First-principles data

BLYP gives Ir3Cu2 in R-3m a D(E) averaged from about 0.2 eV below to about 0.2 eV above EF of 0.948 states/eV per atom. PBEsol predicts that the RhSn4 (001) surface in I41/acd (5.8 Å slab) has a D(E) averaged from about 0.2 eV below to about 0.2 eV above EF of 0.553 states/eV per atom. LDA predicts that Y3Ag2In in P4/mmm has a D(E) averaged from about 0.2 eV below to about 0.2 eV above EF of 0.761 states/eV per atom. r2SCAN+SOC gives the TaPt5 (010) surface in Cmmm (5.9 Å slab) a D(E) averaged from about 0.2 eV below to about 0.2 eV above EF of 0.567 states/eV per atom. optB88-vdW gives a sheet of PdBr3 in C2/m (1 layer) (remark: doubtful) a D(E) averaged from about 0.2 eV below to about 0.2 eV above EF of 1.903 states/eV per atom. PBEsol gives the Sr2PtAl (11-20) surface in R3m (10.8 Å slab) a D(E) averaged from about 0.2 eV below to about 0.2 eV above EF of 0.828 states/eV per atom. v2-sregTM predicts that the BaAuIn3 (100) surface in I4mm (7.1 Å slab) (remark: doubtful) has a D(E) averaged from about 0.2 eV below to about 0.2 eV above EF of 0.564 states/eV per atom. WC predicts that the (11-20) surface of LuLaO2 in R-3m (6.7 Å film) has a D(E) averaged from about 0.2 eV below to about 0.2 eV above EF of 0.537 states/eV per atom.